First-principles data

Formula & Space group & Case & Functional & Result \\
\hline
β-B$_4$O$_7$Zn & - & hole transport & HSE06 + SOC & Seebeck coefficient at 300 K (doping 1e+18 per cm³) 602 μV/K; Seebeck coefficient at 300 K (doping 1e+19 per cm³) 405 μV/K; Seebeck coefficient at 300 K (doping 1e+20 per cm³) 214 μV/K; Seebeck coefficient at 300 K (doping 1e+21 per cm³) 66 μV/K \\
BaCl$_6$Na$_4$ & Cmcm & - & r²SCAN+rVV10 & mean phonon frequency (Na) 161 cm-1; mean phonon frequency (Ba) 86 cm-1; mean phonon frequency (Cl) 143 cm-1 \\
GaO$_6$Sc$_3$ & R$\bar{3}$ & at 300 K & r²SCAN & frequency below which heat is carried (50%) 85 cm-1; frequency below which heat is carried (90%) 219 cm-1 \\
Cs$_2$O$_{13}$V$_5$ & I4mm & - & r²SCAN+U & highest phonon frequency 1064 cm-1; highest longitudinal phonon frequency at gamma 1062 cm-1; mean phonon frequency 376 cm-1; Debye temperature of the mean phonon frequency 722 K; widest phonon gap 119 cm-1; zero point energy 70.0 meV/atom \\